First-principles data

DFT-HSE06 run on Zn4NaAs3 (space group R-3m) finished: calculated band gap = 0.73 eV
r2SCAN+rVV10 run on BaMnSiTe4 (space group I-4) finished: maximum on-site magnetic moment = 4.38 μ_B, saturation magnetization = 0.00 T, energy change from FM to the most stable non-FM ordering = -13 meV per magnetic atom